ZrV4N5 (R-3m, no. 166) by MACE-MPA-0 (machine-learned potential) → bulk modulus 244 GPa